First-principles data

We ran optB88-vdW on In₂Al₃P₂As₃ [R3m, no. 160] and found that its electron band mass is 0.07 m_e.